ωB97M-V/C-PCM//B3LYP-D4 gives the aqueous oxidation of the Si-Ge bond of SiH2(GeH3)-GeH3 (a cluster model of SiGe) by HO2⁻ (2 further explicit waters, etchant at 1 mol/L, multistep oxidation) (remark: this method missed its lab check) a ΔG(separated reactants → reactant complex) at 25 °C of 41.8 kJ/mol, a ΔG‡(TS1) vs. separated reactants (Si–O formation, 25 °C) of 27.7 kJ/mol, a Gibbs free energy change for forming the intermediate adduct from the separated reactants at 25 °C of 4.2 kJ/mol, a free energy of the second transition state (formation of the Ge-O bond, cleavage of the Si-Ge and O-O bonds and hydrogen transfer) with respect to the isolated reactants at 25 °C of 37.4 kJ/mol and a G_rel of the product complex (25 °C, reference: infinitely separated reactants) of -410.9 kJ/mol.
r²SCAN gives Rh solute atom at the [1-10]-axis Σ3 symmetric tilt CSL boundary on the (111) plane of bcc Mo (0.69 nm² per solute atom) (remark: not checked against measurements) a free surface segregation energy E_seg (bulk Mo substitutional reference, most stable site on either fracture surface, exothermic negative) of -1.24 eV.
HSE predicts that As on N's site next to Fe on Ga's site in wurtzite GaN (space group P63mc) (charge +1, spin 2, about C3v symmetry, nucleus: Ga with 4 N at 1.92 to 1.98 Å, 2.85 Å from the atom with the most spin, mean of 3 alike) (remark: may be spin-contaminated; the sign means little, as η is near 1) has a ⁶⁹Ga quadrupolar coupling constant CQ of 14.7 MHz and an EFG asymmetry (Vxx − Vyy)/Vzz of 0.94.
r²SCAN on HSE06 geometries gives Sn on Hf's site next to interstitial O in monoclinic HfO2 (space group P21/c) (charge -1, spin 1/2, about C1 symmetry, nucleus: Hf with 8 O at 2.06 to 2.32 Å, 2.1 Å from the atom with the most spin) (remark: this charge is never the stable one) a site spin magnetisation (Voronoi-cell integration) of -0.014 electrons.